Relaxed structures from a DFT study of the reaction SiH3(NiPr2) → SiH3* + NiPr2* (dissociative adsorption) on W(110), with half a layer of O in threefold hollows (2×1)

They can include metastable forms and reference structures, such as a clean host or a free molecule. Learned potentials proposed many of the starting structures, and made any amorphous part.

A slab (C6H17NO8SiW64), relaxed in r2SCAN+rVV10 with the first 32 atoms held:
97
Lattice="10.9511 0 0 -3.6504 10.3248 0 0 0 27.5" pbc="T T F"
W 0.913 1.291 6
W 3.65 1.291 6
W 6.388 1.291 6
W 9.126 1.291 6
W 0 3.872 6
W 2.738 3.872 6
W 5.475 3.872 6
W 8.213 3.872 6
W -0.913 6.453 6
W 1.825 6.453 6
W 4.563 6.453 6
W 7.301 6.453 6
W -1.825 9.034 6
W 0.913 9.034 6
W 3.65 9.034 6
W 6.388 9.034 6
W 0 0 8.235
W 2.738 0 8.235
W 5.476 0 8.235
W 8.213 0 8.235
W -0.913 2.581 8.235
W 1.825 2.581 8.235
W 4.563 2.581 8.235
W 7.301 2.581 8.235
W -1.825 5.162 8.235
W 0.913 5.162 8.235
W 3.65 5.162 8.235
W 6.388 5.162 8.235
W -2.738 7.744 8.235
W 0 7.744 8.235
W 2.738 7.744 8.235
W 5.475 7.744 8.235
W 0.904 1.297 10.496
W 3.638 1.301 10.467
W 6.368 1.31 10.51
W 9.108 1.301 10.459
W -0.006 3.881 10.496
W 2.73 3.879 10.467
W 5.475 3.887 10.497
W 8.196 3.884 10.459
W -0.923 6.462 10.499
W 1.805 6.465 10.456
W 4.555 6.466 10.495
W 7.286 6.473 10.456
W -1.835 9.042 10.496
W 0.895 9.045 10.462
W 3.638 9.044 10.502
W 6.37 9.047 10.46
W 3.553 5.26 12.638
W 5.373 0.086 12.677
W 10.844 0.081 12.661
W 1.809 2.556 12.698
W 4.439 2.622 12.747
W 7.31 2.556 12.714
W 9.927 2.668 12.658
W 0.925 5.139 12.713
W 6.398 5.127 12.704
W 9.031 5.244 12.661
W 0.017 7.717 12.718
W 5.488 7.718 12.716
W 2.638 7.826 12.668
W 8.114 7.828 12.662
W -0.909 10.291 12.708
W 4.575 10.297 12.714
O 1.341 0.902 13.857
O 6.833 0.895 13.87
O 0.423 3.483 13.862
O 5.981 3.518 13.892
O -0.492 6.065 13.863
O 4.99 6.064 13.853
O -1.404 8.641 13.86
O 4.065 8.643 13.863
H 3.555 2.693 14.42
H 2.404 5.17 15.493
H 3.114 0.825 15.823
Si 4.01 2.002 15.815
H 5.444 1.692 15.923
H 1.62 2.91 16.163
H 0.837 5.209 16.309
H 4.94 5.421 16.282
H 6.105 4.108 16.434
C 1.899 4.998 16.449
N 3.522 3.171 16.942
C 2.098 3.558 16.911
C 5.438 4.766 16.998
H 2.297 5.717 17.169
H 6.051 5.379 17.663
C 4.429 3.954 17.802
C 1.413 3.289 18.248
H 0.351 3.53 18.181
H 5.777 2.339 18.324
H 3.794 4.654 18.351
H 1.515 2.239 18.527
C 5.119 3.054 18.823
H 1.843 3.901 19.043
H 4.385 2.495 19.406
H 5.73 3.647 19.507

A slab (C6H17NO8SiW64), relaxed in r2SCAN+rVV10 with the first 32 atoms held:
97
Lattice="10.9511 0 0 -3.6504 10.3248 0 0 0 27.5" pbc="T T F"
W 0.913 1.291 6
W 3.65 1.291 6
W 6.388 1.291 6
W 9.126 1.291 6
W 0 3.872 6
W 2.738 3.872 6
W 5.475 3.872 6
W 8.213 3.872 6
W -0.913 6.453 6
W 1.825 6.453 6
W 4.563 6.453 6
W 7.301 6.453 6
W -1.825 9.034 6
W 0.913 9.034 6
W 3.65 9.034 6
W 6.388 9.034 6
W 0 0 8.235
W 2.738 0 8.235
W 5.476 0 8.235
W 8.213 0 8.235
W -0.913 2.581 8.235
W 1.825 2.581 8.235
W 4.563 2.581 8.235
W 7.301 2.581 8.235
W -1.825 5.162 8.235
W 0.913 5.162 8.235
W 3.65 5.162 8.235
W 6.388 5.162 8.235
W -2.738 7.744 8.235
W 0 7.744 8.235
W 2.738 7.744 8.235
W 5.475 7.744 8.235
W 0.906 1.3 10.495
W 3.642 1.299 10.467
W 6.388 1.306 10.496
W 9.108 1.303 10.46
W -0.011 3.881 10.499
W 2.718 3.884 10.456
W 5.468 3.885 10.497
W 8.197 3.892 10.457
W -0.923 6.461 10.496
W 1.808 6.463 10.46
W 4.551 6.464 10.502
W 7.282 6.466 10.463
W -1.834 9.041 10.496
W 0.9 9.045 10.464
W 6.369 9.045 10.46
W 3.631 9.054 10.51
W 4.466 2.682 12.642
W 5.355 0.048 12.736
W 10.839 0.087 12.659
W 7.309 2.548 12.707
W 1.839 2.557 12.713
W 9.944 2.664 12.662
W 0.928 5.134 12.715
W 6.4 5.137 12.719
W 3.55 5.246 12.669
W 9.025 5.246 12.663
W 0.006 7.711 12.704
W 5.486 7.717 12.718
W 2.635 7.825 12.672
W 8.106 7.825 12.662
W -0.928 10.298 12.696
W 4.571 10.3 12.717
O 1.339 0.903 13.861
O 6.888 0.934 13.901
O 0.422 3.484 13.863
O 5.903 3.483 13.857
O -0.491 6.06 13.861
O 4.978 6.065 13.865
O -1.384 8.64 13.861
O 4.083 8.642 13.872
H 4.458 0.091 14.389
H 1.269 7.538 15.509
H -2.448 9.407 15.895
H 2.674 9.574 15.939
Si 1.415 10.324 15.888
H 2.717 1.021 16.198
H 5.186 1.444 16.164
C 1.098 7.38 16.579
H -0.959 7.896 16.599
H 0.849 6.326 16.707
H 0.522 0.411 16.83
N 0.139 9.66 16.789
C -2.373 9.948 16.837
C 2.646 0.272 16.999
H 2.032 7.581 17.109
C -0.047 8.233 17.105
H -2.608 9.268 17.658
C 2.769 1.022 18.323
H 3.736 1.522 18.395
H 1.986 1.781 18.396
C -0.202 7.999 18.607
H -0.322 6.931 18.803
H -1.069 8.512 19.019
H 0.687 8.35 19.136
H 2.67 0.349 19.175

A slab (C6H17NO8SiW64), relaxed in r2SCAN+rVV10 with the first 32 atoms held:
97
Lattice="10.9511 0 0 -3.6504 10.3248 0 0 0 27.5" pbc="T T F"
W 0.913 1.291 6
W 3.65 1.291 6
W 6.388 1.291 6
W 9.126 1.291 6
W 0 3.872 6
W 2.738 3.872 6
W 5.475 3.872 6
W 8.213 3.872 6
W -0.913 6.453 6
W 1.825 6.453 6
W 4.563 6.453 6
W 7.301 6.453 6
W -1.825 9.034 6
W 0.913 9.034 6
W 3.65 9.034 6
W 6.388 9.034 6
W 0 0 8.235
W 2.738 0 8.235
W 5.476 0 8.235
W 8.213 0 8.235
W -0.913 2.581 8.235
W 1.825 2.581 8.235
W 4.563 2.581 8.235
W 7.301 2.581 8.235
W -1.825 5.162 8.235
W 0.913 5.162 8.235
W 3.65 5.162 8.235
W 6.388 5.162 8.235
W -2.738 7.744 8.235
W 0 7.744 8.235
W 2.738 7.744 8.235
W 5.475 7.744 8.235
W 0.893 1.31 10.51
W 3.631 1.3 10.458
W 6.38 1.298 10.497
W 9.113 1.302 10.469
W -0.002 3.886 10.498
W 2.72 3.884 10.458
W 5.469 3.881 10.494
W 8.206 3.879 10.468
W -0.921 6.466 10.496
W 1.809 6.473 10.454
W 4.553 6.462 10.498
W 7.282 6.465 10.457
W -1.838 9.045 10.502
W 0.893 9.047 10.462
W 3.641 9.043 10.496
W 6.37 9.045 10.462
W 9.03 5.259 12.643
W 5.366 0.079 12.661
W 10.848 0.082 12.673
W 1.838 2.554 12.711
W 7.286 2.551 12.699
W 9.916 2.635 12.749
W 4.45 2.665 12.656
W 0.924 5.134 12.702
W 6.403 5.136 12.712
W 3.556 5.246 12.658
W 0.011 7.719 12.717
W 5.492 7.714 12.716
W 2.637 7.825 12.66
W 8.113 7.827 12.67
W -0.903 10.297 12.717
W 4.57 10.292 12.71
O 1.344 0.9 13.871
O 6.816 0.899 13.86
O 0.519 3.523 13.894
O 5.894 3.477 13.856
O -0.483 6.065 13.856
O 4.987 6.063 13.862
O -1.41 8.646 13.865
O 4.067 8.637 13.855
H 9.156 2.613 14.513
H 7.801 4.474 15.645
H 5.403 10.096 15.775
H 0.114 1.994 16.019
Si 9.845 2.805 15.952
H -0.878 4.255 16.023
H 6.775 2.242 16.093
H 3.705 10.299 16.209
H 6.273 4.611 16.479
C 7.296 4.252 16.59
C 4.7 10.118 16.616
C 7.277 2.764 16.921
N 8.663 2.235 17.051
H 4.709 9.126 17.074
H -0.062 0.37 17.407
H 7.793 4.819 17.381
C 8.769 0.866 17.614
H 5.501 3.085 18.072
C 10.152 0.569 18.186
C 6.446 2.551 18.183
H 6.202 1.504 18.362
H 8.08 0.843 18.46
H -0.442 1.397 18.802
H 6.442 10.002 18.811
H 6.964 2.948 19.059

A slab (C6H17NO8SiW64), relaxed in r2SCAN+rVV10 with the first 32 atoms held:
97
Lattice="10.9511 0 0 -3.6504 10.3248 0 0 0 27.5" pbc="T T F"
W 0.913 1.291 6
W 3.65 1.291 6
W 6.388 1.291 6
W 9.126 1.291 6
W 0 3.872 6
W 2.738 3.872 6
W 5.476 3.872 6
W 8.213 3.872 6
W -0.913 6.453 6
W 1.825 6.453 6
W 4.563 6.453 6
W 7.301 6.453 6
W -1.825 9.034 6
W 0.913 9.034 6
W 3.65 9.034 6
W 6.388 9.034 6
W 0 0 8.235
W 2.738 0 8.235
W 5.476 0 8.235
W 8.213 0 8.235
W -0.913 2.581 8.235
W 1.825 2.581 8.235
W 4.563 2.581 8.235
W 7.301 2.581 8.235
W -1.825 5.162 8.235
W 0.913 5.162 8.235
W 3.65 5.162 8.235
W 6.388 5.162 8.235
W -2.738 7.744 8.235
W 0 7.744 8.235
W 2.738 7.744 8.235
W 5.476 7.744 8.235
W 3.631 1.307 10.446
W 2.715 3.873 10.433
W 1.812 6.461 10.445
W 0.901 9.06 10.443
W 0.899 1.304 10.5
W 6.382 1.302 10.499
W 9.11 1.304 10.464
W -0.025 3.887 10.515
W 5.46 3.873 10.485
W 8.185 3.883 10.485
W -0.919 6.487 10.497
W 4.57 6.455 10.496
W 7.3 6.452 10.497
W 3.642 9.046 10.486
W 6.387 9.038 10.475
W -1.819 9.057 10.489
W 4.454 2.665 12.633
W 3.534 5.224 12.633
W 2.636 7.846 12.627
W 5.382 0.078 12.658
W 10.845 0.089 12.676
W 1.837 2.535 12.706
W 7.299 2.56 12.722
W 9.956 2.656 12.698
W 0.953 5.121 12.699
W 9.057 5.194 12.738
W 0.025 7.717 12.686
W 5.441 7.714 12.711
W -0.903 10.283 12.689
W 4.568 10.309 12.709
W 6.369 5.15 12.816
W 8.101 7.812 12.777
O 1.367 0.902 13.867
O 6.801 0.899 13.853
O 5.85 3.392 13.884
O 0.447 3.461 13.877
O -0.274 6.117 13.892
O 4.824 6.082 13.862
O -1.24 8.693 13.907
O 4.068 8.664 13.857
H 7.085 8.843 13.906
H 8.814 4.832 14.516
H 6.677 5.37 14.69
Si 7.96 6.263 14.747
H -2.765 8.6 15.924
H -0.844 4.441 16.226
H 7.574 3.886 16.373
N 8.303 6.587 16.371
H -0.458 8.177 16.624
C -2.602 7.995 16.821
C -0.94 4.965 17.18
H -0.191 5.757 17.197
C 7.554 4.426 17.326
C 8.604 5.532 17.359
H 6.253 8.072 17.359
C -1.231 8.377 17.367
H 6.551 4.832 17.463
H -1.214 9.443 17.602
C 7.222 8.307 17.802
H -0.715 4.253 17.977
H 7.749 3.695 18.112
H 7.236 9.367 18.062
H 8.548 6.012 18.34
H -0.992 7.83 18.283
H 7.323 7.739 18.729

A slab (C6H17NO8SiW64), relaxed in r2SCAN+rVV10 with the first 32 atoms held:
97
Lattice="10.9511 0 0 -3.6504 10.3248 0 0 0 27.5" pbc="T T F"
W 0.913 1.291 6
W 3.65 1.291 6
W 6.388 1.291 6
W 9.126 1.291 6
W 0 3.872 6
W 2.738 3.872 6
W 5.475 3.872 6
W 8.213 3.872 6
W -0.913 6.453 6
W 1.825 6.453 6
W 4.563 6.453 6
W 7.301 6.453 6
W -1.825 9.034 6
W 0.913 9.034 6
W 3.65 9.034 6
W 6.388 9.034 6
W 0 0 8.235
W 2.738 0 8.235
W 5.476 0 8.235
W 8.213 0 8.235
W -0.913 2.581 8.235
W 1.825 2.581 8.235
W 4.563 2.581 8.235
W 7.301 2.581 8.235
W -1.825 5.162 8.235
W 0.913 5.162 8.235
W 3.65 5.162 8.235
W 6.388 5.162 8.235
W -2.738 7.744 8.235
W 0 7.744 8.235
W 2.738 7.744 8.235
W 5.475 7.744 8.235
W 0.909 1.289 10.486
W 3.616 1.302 10.45
W 6.379 1.296 10.486
W 9.115 1.294 10.462
W -0.01 3.891 10.507
W 2.717 3.883 10.451
W 5.468 3.875 10.489
W 8.191 3.892 10.469
W 7.308 6.442 10.501
W -0.911 6.46 10.515
W 1.813 6.474 10.457
W 4.57 6.451 10.497
W -1.832 9.045 10.492
W 3.648 9.046 10.493
W 6.374 9.033 10.451
W 0.894 9.054 10.452
W 5.37 0.075 12.648
W 9.897 2.618 12.561
W 4.435 2.677 12.626
W 3.59 5.272 12.634
W 2.652 7.849 12.649
W 2.742 0.006 12.711
W 10.869 0.056 12.671
W 7.289 2.521 12.704
W 0.929 5.138 12.689
W 0.027 7.721 12.701
W 5.501 7.719 12.704
W 8.118 7.848 12.651
W 4.584 10.27 12.715
W 1.852 2.604 12.751
W 6.474 5.131 12.829
W 9.082 5.134 12.838
O 6.791 0.869 13.848
O 5.827 3.389 13.848
O -1.347 8.694 13.845
O 1.271 0.943 13.878
O -0.37 6.127 13.898
O 4.984 6.086 13.852
O 4.088 8.632 13.866
O 1.23 3.78 14.373
N 7.845 5.23 14.675
H 7.739 7.299 14.677
H 7.833 3.166 14.837
H -0.832 3.91 15.397
H 3.379 4.692 15.442
C 7.956 4.007 15.538
C 7.775 6.504 15.462
Si 2.047 4.114 15.773
H 5.605 6.37 15.836
H -1.022 6.589 15.87
C 9.336 3.756 16.139
H 5.884 4.087 16.21
C -1.969 6.838 16.337
C 6.503 6.781 16.281
H 6.378 7.866 16.344
H 9.385 2.715 16.472
H 2.22 2.857 16.54
H -1.983 7.913 16.531
C 6.867 3.819 16.589
H 1.266 5.103 16.553
H 6.846 2.763 16.865
H -1.401 4.391 16.997
H -2.048 6.333 17.301
H 6.604 6.409 17.298
H 7.077 4.391 17.494

A slab (C6H17NO8SiW64), relaxed in r2SCAN+rVV10 with the first 32 atoms held:
97
Lattice="10.9511 0 0 -3.6504 10.3248 0 0 0 27.5" pbc="T T F"
W 0.913 1.291 6
W 3.65 1.291 6
W 6.388 1.291 6
W 9.126 1.291 6
W 0 3.872 6
W 2.738 3.872 6
W 5.476 3.872 6
W 8.213 3.872 6
W -0.913 6.453 6
W 1.825 6.453 6
W 4.563 6.453 6
W 7.301 6.453 6
W -1.825 9.034 6
W 0.913 9.034 6
W 3.65 9.034 6
W 6.388 9.034 6
W 0 0 8.235
W 2.738 0 8.235
W 5.476 0 8.235
W 8.213 0 8.235
W -0.913 2.581 8.235
W 1.825 2.581 8.235
W 4.563 2.581 8.235
W 7.301 2.581 8.235
W -1.825 5.162 8.235
W 0.913 5.162 8.235
W 3.65 5.162 8.235
W 6.388 5.162 8.235
W -2.738 7.744 8.235
W 0 7.744 8.235
W 2.738 7.744 8.235
W 5.476 7.744 8.235
W 9.114 1.314 10.444
W 8.195 3.882 10.439
W 7.28 6.462 10.436
W 6.372 9.054 10.438
W 0.917 1.287 10.491
W 3.65 1.279 10.498
W 6.378 1.299 10.519
W -0.005 3.877 10.481
W 2.731 3.877 10.461
W 5.457 3.892 10.497
W -0.92 6.462 10.481
W 1.819 6.463 10.473
W 4.551 6.478 10.5
W -1.834 9.037 10.488
W 0.9 9.048 10.503
W 3.641 9.076 10.497
W 10.863 0.081 12.633
W 9.928 2.659 12.633
W 9.01 5.236 12.635
W 8.111 7.836 12.614
W 1.819 2.547 12.688
W 7.319 2.54 12.693
W 4.464 2.678 12.665
W 0.867 5.105 12.667
W 6.416 5.134 12.683
W -0.008 7.701 12.725
W 5.485 7.716 12.683
W 2.625 7.806 12.722
W 4.571 10.296 12.686
W 3.529 5.186 12.757
W -0.86 10.297 12.845
W 5.368 0.026 12.881
O 0.43 3.466 13.843
O 5.963 3.506 13.843
O -0.529 6.034 13.838
O 1.278 0.912 13.855
O 6.902 0.936 13.911
O 5.162 6.105 13.875
O -1.469 8.562 13.868
O 4.182 8.699 13.885
H 3.886 2.284 14.6
H 3.168 4.845 14.582
N 4.114 0.215 14.706
Si 2.584 6.35 14.895
H 0.571 8.5 14.983
C 4.019 1.528 15.424
H 1.331 5.942 15.59
C 0.556 9.37 15.648
H 1.852 1.42 15.829
H 6.179 1.668 15.8
H 2.742 9.409 15.802
H 3.577 6.735 15.932
H -1.58 9.442 16.119
C 5.235 1.986 16.229
C 2.765 1.803 16.269
H 5.226 3.077 16.259
H 2.668 2.888 16.365
C 1.862 9.28 16.434
C -0.638 9.162 16.582
H -0.69 8.097 16.823
H 1.91 8.289 16.892
H 1.907 10.001 17.246
H 2.879 1.402 17.274
H 5.162 1.631 17.257
H -0.521 9.704 17.521
